Compound	Symmetry	Case	Functional	Defect formation enthalpy ΔH_f [eV]
CdAl2S3Se	P1	neutral Cd-on-Al antisite (site 1 of 2), 35-atom cell, from the pure elements	r²SCAN	2.9